Simulation summary

| compound | symmetry | system | theory | result |
|---|---|---|---|---|
| BeP2 | P21/c | - | HLE17 | calculated smallest direct gap 1.886 eV |
| trigonal Li<sub>2</sub>SrSe<sub>2</sub> | P-3m1, trigonal | (11-20) surface plane, 12.9 Å thick | GGA-PBEsol | surface energy 0.60 J/m2 |
| tetragonal SrCu<sub>2</sub>SiS<sub>4</sub> | I-42m, tetragonal | (100) surface plane, 15.3 Å thick | HSE03 | electron affinity 3.14 eV |
| fluorite-type PtAl2 | Fm-3m | Au substituting for Al, 1 in 16 | r²SCAN | lattice constant a 5.924 Å; mean distance from the doped site to its 4 nearest neighbours 2.663 Å; change in volume per atom 1.010 % |